DFT results

* WC-type NTa: r²SCAN density 15.03 g/cm³, mean distance to the nearest neighbour 2.226 Å, lattice constant a 2.936 Å, lattice constant c 2.884 Å, mean distance from Ta to its 6 nearest neighbours 2.226 Å; vs observed: a = 2.933, c = 2.864 Å (WC type, formed under pressure); NTa (hexagonal, P-62m): density = 14.1 g/cm³ (directly measured, not X-ray density)
* MgIrRuCoC (space group Pmm2), 4 + 4 superlattice: PBEsol density 10.62 g/cm³, mean distance to the nearest neighbour 2.100 Å, lattice constant a 3.753 Å, lattice constant b 4.022 Å, lattice constant c 16.10 Å, mean distance from Ru to its 2 nearest neighbours 2.001 Å
* Nb2NiRu (space group #51), 2 + 2 superlattice: r²SCAN density 9.629 g/cm³, mean distance to the nearest neighbour 2.685 Å, lattice constant a 4.003 Å, lattice constant b 3.669 Å, lattice constant c 8.116 Å, mean distance from Ru to its 14 nearest neighbours 2.923 Å
* Al4BInP2Sb4 (space group #25), 2 + 2 superlattice: r²SCAN density 4.289 g/cm³, mean distance to the nearest neighbour 2.411 Å, lattice constant a 4.141 Å, lattice constant b 12.40 Å, lattice constant c 11.80 Å, mean distance from In to its 4 nearest neighbours 2.655 Å
* CoTa (space group #221): PBEsol (remark: not the ground state) density 14.22 g/cm³, mean distance to the nearest neighbour 2.630 Å, lattice constant a 3.037 Å, mean distance from Ta to its 8 nearest neighbours 2.630 Å
* Co3Ge2RuSi2Y2 (space group #6), 2 + 2 superlattice: PBEsol density 7.129 g/cm³, mean distance to the nearest neighbour 2.437 Å, lattice constant a 7.920 Å, lattice constant b 3.953 Å, lattice constant c 9.778 Å, β of the conventional cell 90.06 °
* Mo3Ta2W3 (space group #47), 1 + 1 superlattice: r²SCAN density 15.31 g/cm³, mean distance to the nearest neighbour 2.746 Å, lattice constant a 3.192 Å, lattice constant b 4.516 Å, lattice constant c 9.039 Å, mean distance from W to its 8 nearest neighbours 2.762 Å
* ZrNi2SiGe (space group I4mm), 3 + 3 superlattice: r²SCAN density 7.287 g/cm³, mean distance to the nearest neighbour 2.403 Å, lattice constant a 3.792 Å, lattice constant c 29.41 Å, mean distance from Si to its 5 nearest neighbours 2.267 Å, mean distance from Ge to its 5 nearest neighbours 2.329 Å
* Al4IrLu2Ni (space group #38), 1 + 1 superlattice: r²SCAN density 8.401 g/cm³, mean distance to the nearest neighbour 2.551 Å, lattice constant a 6.938 Å, lattice constant b 4.070 Å, lattice constant c 9.923 Å, mean distance from Ni to its 9 nearest neighbours 2.627 Å
* Mg2NiAl (space group P63/mmc): r²SCAN density 3.358 g/cm³, mean distance to the nearest neighbour 2.634 Å, lattice constant a 4.254 Å, lattice constant c 8.474 Å, mean distance from Ni to its 11 nearest neighbours 2.730 Å
* GeSe4Sn (space group #17), 2 + 2 superlattice: r²SCAN density 4.627 g/cm³, mean distance to the nearest neighbour 2.428 Å, lattice constant a 6.036 Å, lattice constant b 10.04 Å, lattice constant c 6.005 Å, mean distance from Ge to its 4 nearest neighbours 2.374 Å
* MnNiSSe (space group #25), 3 + 3 superlattice: r²SCAN+rVV10 density 5.449 g/cm³, mean distance to the nearest neighbour 2.232 Å, lattice constant a 3.602 Å, lattice constant b 3.610 Å, lattice constant c 15.79 Å, mean distance from S to its 4 nearest neighbours 2.182 Å